[r2SCAN meta-GGA] amorphous oxide of In and Ga in the atomic ratio 1:2, Ga atom (bonded to 4 O at 1.77 to 1.97 Å), defect-free, quenched sample 6 (remark: such values missed their lab check; a learned potential made the glass): ⁷¹Ga NMR quadrupolar coupling parameter C_Q = -27.6 MHz, electric-field-gradient (EFG) asymmetry η = 0.84
[HSE06 on r2SCAN geometries] amorphous Ga-Zn oxide (Ga:Zn = 5:1), Ga atom (bonded to 4 O; to 5 O without the defect; 3.69 Å from the defect) at an O vacancy with one H 3.9 Å away (charge -1; as H on metal; the missing O was bonded to 2 Ga and 2 Zn; the metals nearest to the vacant site are Ga at 1.4 Å, Ga at 1.7 Å, Ga at 2.1 Å, Ga at 3.0 Å and Ga at 3.6 Å) (remark: such values missed their lab check; a learned potential made the glass; metals trap two of the electrons): ⁷¹Ga NMR quadrupolar coupling parameter C_Q = -19.1 MHz
[HSE06 on r2SCAN geometries] amorphous oxide of In and Ga in the atomic ratio 1:5, Ga atom (bonded to 5 O; to 4 O without the defect; 2.50 Å from the defect) at an O vacancy (charge +2; the missing O was bonded to 3 Ga; nearest metals Ga at 1.7 Å, Ga at 2.1 Å, Ga at 2.2 Å, Ga at 2.5 Å and Ga at 3.3 Å) (remark: such values missed their lab check; a learned potential made the glass): ⁷¹Ga NMR quadrupolar coupling parameter C_Q = -10.8 MHz
[LAK on r2SCAN geometries] amorphous Ga2O3, Ga atom (bonded to 5 O; 3.07 Å from the defect) at interstitial H (charge +1; as a hydroxyl; nearest metals Ga at 2.5 Å, Ga at 2.5 Å, Ga at 2.7 Å, Ga at 2.9 Å and Ga at 3.1 Å) (remark: such values missed their lab check; a learned potential made the glass): ⁷¹Ga NMR quadrupolar coupling parameter C_Q = 21.1 MHz